Compound & Symmetry & System & experimental value & Method & Remark & Result \\
\hline
tetragonal PdRb₂Cl₄ & P4/mmm & - & - & optB88-vdW & doubtful & hole eff. mass (directional harmonic avg.) 4.814 mₑ \\
rhombohedral Sr₂KO₆I & R3̄ & - & - & PBEsol+D3(BJ) & without LO-TO splitting & highest phonon wavenumber at q = 0 (without LO–TO splitting) 711 cm⁻¹ \\
trigonal LaCaNaF₆ & P3 & -2% equibiaxial strain in (0001) & - & PBEsol & - & volume 12.8 A^3/atom \\
tetragonal W₃Ta₂Ti & P4/mmm & - & - & optPBE-vdW & - & volume 16.8 A^3/atom \\
cubic InAgYCa & F4̄3m & - & - & M06-SX & - & electronic DOS in a window of about ±0.2 eV centered on the Fermi energy 0.361 states/eV per atom; mean Fermi velocity ⟨vF⟩ 7.937 10⁵ m/s \\
tetragonal ordered Mg₀.₅Zn₀.₅O & P4/nmm & uniaxial strain ∥ [100]: +3% & - & r2SCAN & - & total energy per atom referenced to zero strain 6.633 meV atom⁻¹; axial stress under uniaxial loading (tensile positive) 7.401 GPa \\
tetragonal TaHf₃C₂N₂ & P4/mmm & - & - & HSE06 & - & ΔHf -1.35 eV per atom \\
rhombohedral Zn₃PbSTe₃ & R3m & - & - & HISS & - & effective mass of electrons 0.53 mₑ \\
magnetite (Fe3O4) & Fd-3m & at 5 GPa & Fe3O4 (inverse spinel, Fd-3m) at ambient pressure: density = 5.197 g/cm³; Fe3O4 (magnetite, Fd-3m) at ambient pressure: a = 8.39 Å & r2SCAN & - & unit-cell edge length a 8.384 Å; D_calc 5.219 g/cm^3; avg. NN distance rNN 1.946 Å; smallest first-neighbour distance of oxygen 1.906 Å; largest O–ligand distance in the first coordination shell 2.045 Å; change in cell volume -2.353 % \\
rhombohedral AlCuMo₃Nb₃ & R3 & - & - & PBEsol & without LO-TO splitting & highest phonon wavenumber at q = 0 (without LO–TO splitting) 331 cm⁻¹ \\
monoclinic CdPbCaO₂Cl₂ & Cm & - & - & r2SCAN & without LO-TO splitting & highest phonon wavenumber at q = 0 (without LO–TO splitting) 518 cm⁻¹ \\
orthorhombic Ni₂VNb & Imma & - & - & r2SCAN & - & D_calc 8.261 g/cm^3; avg. NN distance rNN 2.497 Å; unit-cell edge length a 4.320 Å; b 4.338 Å; cell length c 11.21 Å; avg. distance from Nb to its 14 NNs 2.787 Å \\